Calculated properties

At the optB88-vdW level, neutral interstitial S (S_i) in Ge7S3SeTe3 (No. 1) (70-atom supercell) shows a calculated gap between the highest occupied and lowest unoccupied levels of 0.000 eV.
According to HSE06 hybrid DFT, an As dopant on a Cu site (As_Cu) in cubic Cu3N (As doping level: 4.17%) has a calculated gap between the highest occupied and lowest unoccupied levels of 0.000 eV.
According to LDA (VWN), Ge4NiPtRu2 (No. 6) has a calculated gap between the highest occupied and lowest unoccupied levels of 0.000 eV.
At the vdW-DF3-opt2 level, Te substituting for Se (site 2 of 2) in ZrSe2 (P63mc) (1 in 16) shows a calculated gap between the highest occupied and lowest unoccupied levels of 0.161 eV.
At the N12 level, neutral interstitial Ag (Ag_i) in AgCuF6 (No. 149) (24-atom supercell) shows a calculated gap between the highest occupied and lowest unoccupied levels of 0.000 eV.
At the r2SCAN+rVV10 level, a Cu dopant on a W site (Cu_W) in C40 Si2W (sublattice concentration 1/9) shows a calculated gap between the highest occupied and lowest unoccupied levels of 0.000 eV.
At the HSE06 hybrid DFT level, a Te dopant on an As site (Te_As) (site 5 of 6) in As6In7Sb (No. 1) (sublattice concentration 1/12) shows a calculated gap between the highest occupied and lowest unoccupied levels of 0.000 eV.
At the N12-SX level, neutral interstitial H (H_i) in AgCr2H4O10Sc (No. 2) (36-atom supercell) shows a calculated gap between the highest occupied and lowest unoccupied levels of 2.087 eV and a total spin moment per cell of 1 μB.
According to DFT (PBEsol), a Te dopant on a Sb site (Te_Sb) (next to 1 Al and 3 In) in AlAsInSb (No. 160) (sublattice concentration 1/8) has a calculated gap between the highest occupied and lowest unoccupied levels of 0.000 eV.
At the DFT-LDA level, a Nb dopant on a Ti site (Nb_Ti) in Cs2P2Ti (No. 72) (sublattice concentration 1/6) shows a calculated gap between the highest occupied and lowest unoccupied levels of 0.000 eV.
According to DD-r2SCANH, a Ga dopant on a Mg site (Ga_Mg) (site 1 of 2) in CdMgTe2 (No. 160) (sublattice concentration 1/8) has a calculated gap between the highest occupied and lowest unoccupied levels of 0.000 eV.
According to HSE06 hybrid DFT, a Pt dopant on a Sn site (Pt_Sn) in chalcopyrite As2SnZn (sublattice concentration 1/8) has a calculated gap between the highest occupied and lowest unoccupied levels of 0.000 eV.
According to HSE06 hybrid DFT, neutral interstitial Cr (Cr_i) in CrRbSe2 (No. 166) (28-atom supercell) has a calculated gap between the highest occupied and lowest unoccupied levels of 1.064 eV, a total spin moment per cell of 21 μB and a largest single-site spin moment (m_max) of 3.240 μB.
According to HSE06 hybrid DFT, a Sn dopant on a Sb site (Sn_Sb) (site 4 of 6) in a sheet of SSb2SeTe (sublattice concentration 1/18) has a calculated gap between the highest occupied and lowest unoccupied levels of 0.000 eV.
At the vdW-DF2 level, a Hg dopant on an In site (Hg_In) (next to 4 As) in As4In5N (No. 82) (sublattice concentration 1/20) shows a calculated gap between the highest occupied and lowest unoccupied levels of 0.000 eV.
At the HSE06 hybrid DFT level, As substituting for Si (next to 2 Ge and 2 Sn) in Sn3Ge3Si2 (Pmm2) (1 in 8) shows a calculated gap between the highest occupied and lowest unoccupied levels of 0.000 eV.